## Fe3O4 (Amm2), Ca substituting for Fe (site 1 of 2), 1 in 18
PBEsol results
remark: doubtful: it relaxed to a cell whose proportions differ from the given one's by over 8%
DOS within ~0.4 eV of E_F: 0.520 states/eV per atom
spin polarisation in the vicinity of the Fermi level: 3.09 %
total spin moment m_s of the cell: 4.946 Bohr magnetons
maximum atom-resolved spin moment: 3.545 Bohr magnetons